compound; space group; system; theory; result
4H-SiC; -; F(C)-v(C) pair, 4H polytype, charge -1, C1 symmetry; PBEsol at r2SCAN's lattice; fluorine–silicon bond distance in the defect center 1.636 Å
alpha-quartz SiO₂; P3₂21; point defect Fᵢ, charge 0, C1 symmetry; r²SCAN; "fluorine–silicon bond distance in the defect center 1.645 Å; net spin magnetic moment 1 μ_B"